Calculations on AgHV2O6 (R3, rhombohedral) with GW (G₀W₀@PBE) yield a calculated band gap E$_g$ of 2.02 eV.